Simulation summary

| crystal | space group | system | method | remark | ε(+2/0) − E$_{VBM}$ at ΔV/V = -1.5% (hydrostatic) [eV] | ε(+2/0) − E$_{VBM}$ at ΔV/V = +1.5% (hydrostatic) [eV] | charge transition level ε(+2/0) relative to the VBM at -2% biaxial strain in the (001) plane, most favorable defect orientation [eV] | charge transition level ε(+2/0) relative to the VBM at +2% biaxial strain in the (001) plane, most favorable defect orientation [eV] | Fermi level above E$_V$ at which the stable charge state changes between +2 and 0, for the lowest-energy defect orientation at -1% strain under uniaxial stress along [110] [eV] | Fermi level above E$_V$ at which the stable charge state changes between +2 and 0, for the lowest-energy defect orientation at +1% strain under uniaxial stress along [110] [eV] |
|---|---|---|---|---|---|---|---|---|---|---|
| diamond-cubic Ge | Fd-3m | Bi on Ge's site next to Bi on Ge's site, in its lowest form at each charge | DFT-HSE06 | the pair may not be bound | 0.419 | 0.442 | 0.302 | 0.265 | 0.355 | 0.389 |